Computed values

orthorhombic TiW₂Al₆ (C222, no. 21), at 3 gigapascals
functional: vdW-DF
density of electronic states g(E) within roughly 0.2 eV on either side of the Fermi level: 0.785 states/eV per atom

tetragonal Ti₅W₄Al (P4/mmm, no. 123)
functional: rMS-RPBEl
density of electronic states g(E) within roughly 0.2 eV on either side of the Fermi level: 1.218 states/eV per atom

orthorhombic CrSn (P2₁2₁2₁, no. 19)
functional: TM
density of electronic states g(E) within roughly 0.2 eV on either side of the Fermi level: 0.636 states/eV per atom
largest atomic spin magnetic moment: 3.257 μB

orthorhombic Nb₄Au (Fmmm, no. 69), uniaxial strain ε = +2.4% along [001]
functional: r2SCAN
density of electronic states g(E) within roughly 0.2 eV on either side of the Fermi level: 0.841 states/eV per atom
total energy per atom referenced to zero strain: 4.279 meV/atom
uniaxial stress (+ tensile, − compressive): 3.976 GPa

tetragonal MnCoSe₂ (P4̄m2, no. 115)
functional: LDA
remark: doubtful
density of electronic states g(E) within roughly 0.2 eV on either side of the Fermi level: 1.062 states/eV per atom
mean carrier speed at the Fermi energy: 1.552 10⁵ m/s
spin polarisation near the Fermi level: -22.84 %
largest atomic spin magnetic moment: 2.330 μB

hexagonal YRu₂Cd₃ (P6/mmm, no. 191), at 10 gigapascals
functional: r2SCAN
density of electronic states g(E) within roughly 0.2 eV on either side of the Fermi level: 0.871 states/eV per atom

hexagonal HfCuIn (P6̄2m, no. 189)
functional: WC
density of electronic states g(E) within roughly 0.2 eV on either side of the Fermi level: 0.341 states/eV per atom

InMoIr2 (P4/mmm)
functional: WC+SOC
density of electronic states g(E) within roughly 0.2 eV on either side of the Fermi level: 0.505 states/eV per atom
mean carrier speed at the Fermi energy: 5.865 10⁵ m/s